Calculations on a defect pair of a hydrogen interstitial defect and a fluorine interstitial defect in alpha-quartz silica [P3_221, #154] (net magnetization 1 μB (q = +1), 0 μB (q = 0), metastable geometry for q = +1) with HISS (remark: from an extrapolated curve; such barriers missed their lab check, and real ones can be far lower) yield a classical capture barrier from the configuration-coordinate curves (hole capture at charge 0) of 0.26 eV and a Marcus capture barrier (hole capture at charge 0) of 0.29 eV.
Calculations on the aqueous conversion of [Y(OH)3(H2O)4] (capped octahedral, singlet) to [Y(OH)3(H2O)2] (trigonal bipyramidal, singlet) (stoichiometry completed with H₂O(l)) with r2SCAN-D4/SMD//B3LYP-D4 with no outer waters (remark: not checked against measurements) yield a standard Gibbs energy change at 25 °C of 1.9 kJ/mol.
With r²SCAN, we obtain for a Ga atom (bonded to 4 O; 3.05 Å from the defect) at interstitial H (charge +1; as a hydroxyl; nearest metals In at 2.4 Å, In at 2.6 Å, Ga at 2.9 Å, Ga at 3.0 Å and Zn at 3.2 Å) in InGaZnO4 in a low-density amorphous state at 5.24 g/cm³ (remark: not checked against measurements; a learned potential made the glass; without the cell's charged background, about 0.2 eV higher per unit of positive charge; with the core hole its sign may differ) an initial-state Ga 1s binding-energy shift (relative to its element's mean in the defect-free film) of -0.07 eV and an initial-state Ga 1s binding-energy shift (relative to the same atom without the defect) of 0.11 eV.
Calculations on the etch step (*Ge)2(*GeH)GeH + H2O(g) + H2O(g) → (*Ge)2GeH(OH) + *GeH2 + H2O(g) (H2O breaking the Ge-Ge dimer bond, with a second H2O as the proton's relay) on (2×1) Ge(100) with one hydrogen atom chemisorbed on each atom of the surface dimers (lateral cell size: 1.28 nm²) with transition-state theory on rev-vdW-DF2//r2SCAN+rVV10 (remark: r2SCAN+rVV10 missed its lab check on barriers) yield a log10 of the rate constant of crossing the barrier in s⁻¹ (from the adsorbed state, 25 °C) of -5.7, a log10 of the rate constant of crossing the barrier in s⁻¹ (from the adsorbed state, 250 °C) of 1.5 and a log10 of the rate constant of crossing the barrier in s⁻¹ (from the adsorbed state, 600 °C) of 5.3.
With RPBE-D3//r2SCAN+rVV10, we obtain for H2 adsorbed on fluorinated rutile TiO2(110), with 5.2 terminal F and 5.2 bridging F per nm² (coverage 0.87 per nm², intact) (remark: not checked against measurements; depends on the slab's thickness; the surface is metastable, as it has a lower form) an adsorption energy (negative if bound) of -0.08 eV.
With rev-vdW-DF2, we obtain for *Al(CH2CHCH2)I2 → *Al(CH2CHCH2)I + *I on the Al/Ni-terminated NiAl(110) facet a Al-I distance in the transition state (breaking bond) of 4.05 Å, a magnitude of the transition state's imaginary frequency (rigid slab) of 21 cm-1, a net Bader charge on the adsorbate in the transition state of -0.15 e and a zero-point correction to the forward barrier of 0.00 eV.
Calculations on a cyclo[CH(SiH3)CHCHCHCH] adsorbate on C54-structured TiSi2(111) with Si termination with optB88-vdW//rev-vdW-DF2 (remark: the same calculation in rev-vdW-DF2 missed its lab check; some starts fell apart, so it may be short-lived) yield an adsorption energy (negative if bound) of -0.65 eV and a formation energy (against SiH4(g), CH4(g) and H2(g)) of 5.31 eV.
With r²SCAN, we obtain for an O atom (bonded to 1 In, 1 Ga and 2 Zn; to 1 In, 1 Ga and 1 Zn without the defect; 3.28 Å from the defect) at an O vacancy holding one H (charge -1; as H on metal; the missing O was bonded to 3 In and 1 Ga; nearest metals Ga at 1.6 Å, In at 2.2 Å, In at 2.4 Å, In at 2.5 Å and Ga at 3.4 Å) in a-In–Ga–Zn–O with cation ratio In:Ga:Zn = 2:1:2 (remark: not checked against measurements; a learned potential made the glass; the structure isn't a minimum in HSE06; it may ionize in a larger cell; metals trap two of the electrons, and in HSE06 such forms are almost never as stable as charge +1; without the cell's charged background, about 0.2 eV higher per unit of positive charge; with the core hole its sign may differ) an initial-state O 1s binding-energy shift (relative to its element's mean in the defect-free film) of -0.21 eV and an initial-state O 1s binding-energy shift (relative to the same atom without the defect) of 0.32 eV.
Calculations on the arsenic vacancy in zincblende gallium arsenide [F-43m, #216] (overall spin moment 0 μB when the defect charge is +3, 1 μB when it is +2) with r²SCAN (remark: one charge is never the lowest (negative U); one charge would lose its carrier to a band; such values missed their lab check) yield an emission width at 0 K (electron capture at charge +3) of 0.13 eV.
With r2SCAN ΔSCF on r2SCAN+rVV10 geometries, we obtain for a surface Ru atom (bonded to 9 Ru, and to O of the adsorbate; 0.1 Å above the adsorbate-free surface's top heavy atom; one of 4 alike) beside reacted O2 (split into 2 × O (on Ru)) on bare Ru(0001) (coverage 0.99 per nm²) (remark: other products may be lower) a core-level Ru 3d5/2 binding energy (from the Fermi level, calibrated to one measured line) of 279.97 eV, a core-level Ru 3d5/2 binding-energy shift (relative to the substrate's own line) of -0.03 eV, an initial-state part of the Ru 3d5/2 shift (relative to the substrate's own line) of 0.06 eV and a final-state (screening) part of the Ru 3d5/2 shift (relative to the substrate's own line) of -0.09 eV.
Calculations on gaseous PH2(NEtMe) (name: (ethylmethylamino)phosphine) with ωB97X-D3(BJ) yield a Hirshfeld charge on the P atom of 0.09 e, a least positive Hirshfeld charge on one lone H on the central P of -0.03 e, a most positive Hirshfeld charge on one lone H on the central P of -0.01 e and a Hirshfeld charge on the ethylmethylamido ligand of -0.04 e.
Calculations on the gas-phase reaction Bi(vinyl)3 → BiH(vinyl)2 + C2H2 with PBE0-D3(BJ) (remark: not checked against measurements; a lower saddle may have been missed) yield an activation enthalpy at 298 K (one step) of 266.2 kJ/mol and an activation entropy at 298 K and 1 bar (one step) of 23 J/(mol K).
With RPBE//rev-vdW-DF2, we obtain for Si2H6* → SiH3SiH2* + H* on Mo(110) precovered with 10.7 F/nm² (periodic surface cell of 1.12 square nanometres) (remark: not checked against measurements; the layer rearranges into a higher form than its reference, and a lower one may exist; an adsorbed state may be short-lived; it may split as it lands; the layer has a lower arrangement that the search missed) a reaction energy (each species adsorbed separately) of -2.17 eV.
Calculations on the gas-phase dissociation InH3(OMe2)⁺ (rearranged) → InH2(OMe2) + H⁺ with ωB97M-V//ωB97X-D3(BJ) (remark: not checked against measurements; DFT may falsely share the charge between the ion's pieces) yield a dissociation energy at 0 K of 8.04 eV.
Calculations on the third transition structure along the Si–N scission pathway for the aqueous reaction of H3PO4 with silicon nitride modeled as a Si(NHSiH3)F2-NHSiH3 cluster (3 further explicit waters, etchant at 1 mol/L, associative path; at this point: Si-N breaks) with ωB97M-V/SMD//B3LYP-D4 yield a Si-N Wiberg bond order (bond to the leaving group) of 0.10, an intrinsic atomic orbital charge on the central Si of 1.99 e and an intrinsic atomic orbital charge on the leaving N of -1.01 e.
Calculations on the Pd–Pt pair (neutral atoms, isolated) (energies in the center-of-mass system, classical scattering by the repulsive branch of the lowest state identified) with scalar-relativistic ωB97M-V (remark: not checked against measurements) yield a momentum-transfer cross section (at 100 eV) of 5.26 Å², a momentum-transfer cross section (at 300 eV) of 3.47 Å², a momentum-transfer cross section (at 1000 eV) of 2.05 Å² and a momentum-transfer cross section (at 3000 eV) of 1.17 Å².
With HSE06 ΔSCF on r2SCAN+rVV10 geometries, we obtain for a Zr atom (bonded to 2 Cl and 10 C) of gaseous dichlorobis(cyclopentadienyl)zirconium (ZrCp2Cl2) (free molecule) (remark: its lab check passed, but lacked some of these elements; less sure for a transition metal in a compound) a core-level Zr 3d5/2 binding-energy shift (relative to Zr bonded to 4 Cl in gaseous ZrCl4) of -2.37 eV.
With LAK on r2SCAN geometries, we obtain for an O atom (bonded to 3 Ga; 2.13 Å from the defect) at an O vacancy (charge 0; the missing O was bonded to 3 Ga; nearest metals Ga at 1.4 Å, Ga at 1.6 Å, Ga at 2.1 Å, Ga at 2.8 Å and Ga at 3.4 Å) in a-In–Ga–Zn–O with cation ratio In:Ga:Zn = 1:4:1 (remark: such values missed their lab check; a learned potential made the glass) a quadrupole coupling C_Q of ¹⁷O of 5.62 MHz.
Calculations on the etch step (*Si)GeH2(OH) + HCl(g) → *SiH + GeH2Cl(OH)(g) (HCl breaking the last Ge-Si back bond) on hydrogen-terminated silicon (111) with one Si-H bond per top-layer atom (lateral cell size: 1.15 nm²) with HSE06-D3(BJ)//r2SCAN+rVV10 with a CCSD(T) cluster correction (remark: not checked against measurements) yield an adsorption energy before reaction (negative if bound) of -0.36 eV, a reaction energy (from the separated reactants to the separated products) of -0.26 eV, a reaction energy (from the separated reactants to the adsorbed products, before desorption) of -0.54 eV and a desorption energy of the gaseous product of 0.27 eV.
With HSE06 on r2SCAN geometries, we obtain for a Zn atom (neighbours O at 1.86, 1.91 and 1.99 Å; H at 1.71 Å; nearest metal Zn at 2.69 Å; 1.71 Å from the defect) at interstitial H (charge 0; as H on metal; nearest metals Zn at 1.7 Å, Zn at 1.8 Å, Zn at 2.1 Å, Zn at 3.5 Å and Ga at 3.5 Å) in a-In–Ga–Zn–O with cation ratio In:Ga:Zn = 2:1:3 (remark: a learned potential made the glass; the structure isn't a minimum in HSE06; the isotropic part lacks core polarization; this form is never the stable one in HSE06) an isotropic ⁶⁷Zn hyperfine coupling of -32.2 MHz, a principal ⁶⁷Zn hyperfine value (smallest in size) of -15.2 MHz, a principal ⁶⁷Zn hyperfine value (middle in size) of -37.9 MHz and a principal ⁶⁷Zn hyperfine value (largest in size) of -43.5 MHz.
Calculations on a surface N atom (bonded to 2 H and Hf, and to C of the adsorbate; 1.2 Å above the adsorbate-free surface's top heavy atom) beside intact adsorbed acetic acid on aminated (001) surface of monoclinic HfO2 with 3.8 bridging NH2 and 3.8 bridging OH groups per nm² (adsorbate coverage of 0.95 per nm²) with HSE06 ΔSCF on r2SCAN+rVV10 geometries (remark: its lab check passed, but had no case like this; the surface is metastable, as it has a lower form; at best metastable, as a reacted form is lower; a bond of the surface opens) yield a core-level N 1s binding energy (from the vacuum level of the adsorbate-free surface, calibrated to one measured line) of 404.60 eV.
With RPBE//rev-vdW-DF2, we obtain for the reaction SiH3I(a) → SiH2I(a) + H(a) on δ-Ni2Si(100), Ni termination, b < a < c axis convention (remark: not checked against measurements; a pose with a barely broken bond is lower) a reaction energy (each species adsorbed separately) of -0.29 eV.
Calculations on a (210) slab of AlIr [Pm-3m, #221] (outer planes as cut: Ir/Al/Ir/Al at depths of 0.0/0.7/1.3/2.0 Å) with r2SCAN+rVV10//rev-vdW-DF2 (remark: not checked against measurements) yield a surface energy (at mid-range chemical potentials) of 3.19 J/m2.
Calculations on the reaction CH3N(CH2)NH2* → CH3N(CH)NH2* + H* on Rh(111) with rev-vdW-DF2 (remark: this method missed its lab check) yield an activation barrier from the adsorbed reactant of 0.62 eV.
Calculations on the reaction aniline → C6H6N* + H* (by C-H scission, with the H going to the surface's N) on pristine TiN(100) (1.16 nm² periodic slab model) with r2SCAN+rVV10 (remark: this method missed its lab check on barriers) yield an activation barrier (from the adsorbed state) of 1.51 eV and a transition-state energy (relative to the separated reactants) of 0.16 eV.
Calculations on body-centered cubic vanadium with PBEsol + Boltzmann transport with electron-phonon scattering (remark: the same calculation in r2SCAN missed its lab check on Hall coefficients for a constant mean free path; the mean free path is too short for Boltzmann transport to be reliable) yield an ordinary weak-field Hall coefficient at 295 K (negative if electron-like) of 0.661 ×10⁻¹⁰ m³/C and a phonon-limited Hall mobility at 295 K of 2.9 cm²/(V s).
With ωB97M-V/SMD//B3LYP-D4, we obtain for the second transition state in the aqueous cleavage of the Si-N bond of Si(NHSiH3)2F-NHSiH3 (a cluster model of silicon nitride) by water (helped by H2PO4⁻) (3 further explicit waters, etchant at 1 mol/L, associative path; at this point: H transfer) a Si-N Wiberg bond order (bond to the leaving group) of 0.71, an intrinsic atomic orbital charge on the central Si of 1.76 e and an intrinsic atomic orbital charge on the leaving N of -1.14 e.
With r2SCAN + T-matrix, we obtain for a germanium-for-phosphorus substitution in zincblende aluminum phosphide (q = -1) (remark: not checked against measurements; the defect's scattering is probably a little low; a weak resonance can come from the cell's size) a resonant phonon-scattering frequency of 3.0 THz.
With r2SCAN+rVV10, we obtain for a 5-layer stack of WS2 in AbA CaC BcB CaC AcA stacking (sites labeled bottom to top, uppercase for anions and lowercase for cations) (remark: not checked against measurements) a conduction band minimum relative to the vacuum above (at 0.53 of the way from Γ to K) of -4.085 eV, a share of the conduction band minimum on layer 1 from the bottom of 4 %, a share of the conduction band minimum on layer 2 from the bottom of 19 %, a share of the conduction band minimum on layer 3 from the bottom of 39 %, a share of the conduction band minimum on layer 4 from the bottom of 27 % and a share of the conduction band minimum on layer 5 from the bottom of 10 %.
With transition-state theory on r2SCAN+rVV10, we obtain for the reaction N-BCl2* + N2H4 → N-BCl(NHNH2)* + HCl (co-reactant's ligand exchange; following N-H* + BCl3 → N-BCl2* + HCl; the grafted B is bonded to one NH of the surface) on beta-Si3N4 (0001) surface, 6.0 NH2/nm² + 6.0 NH/nm² (1.50 nm² simulation cell) (remark: this method missed its lab check on barriers; the products lie above the transition state) a log10 of the rate of crossing the barrier in s⁻¹ (from the gas at 1 Torr, per free site, 400 °C) of 4.3, a log10 of the rate constant of crossing the barrier in s⁻¹ (from the adsorbed state, 100 °C) of 5.6, a log10 of the rate constant of crossing the barrier in s⁻¹ (from the adsorbed state, 200 °C) of 7.2, a log10 of the rate constant of crossing the barrier in s⁻¹ (from the adsorbed state, 300 °C) of 8.2 and a log10 of the rate constant of crossing the barrier in s⁻¹ (from the adsorbed state, 400 °C) of 8.9.
With r2SCAN+rVV10, we obtain for o-ZrO2 (Pca2₁, polar) (film orientation (001), biaxial strain -3%, domain state: single, tensor axes: 1 = long axis, 3 = P direction from the fluorite reference) (remark: not checked against measurements) an elastic constant C11 of 476 GPa, an elastic constant C22 of 388 GPa, an elastic constant C33 of 418 GPa, an elastic constant C23 of 160 GPa, an elastic constant C13 of 148 GPa and an elastic constant C12 of 222 GPa.
Calculations on the reaction Zr* + 4 F* + NH3(g) → Zr vacancy + ZrF4(NH3)(g) at a top Zr atom (originally bonded to 6 F) on (100)-oriented β-ZrF4 surface (in-plane supercell area: 1.54 nm2) with ωB97M-V//r2SCAN+rVV10 (remark: not checked against measurements) yield an overall reaction energy per atom removed of 2.44 eV.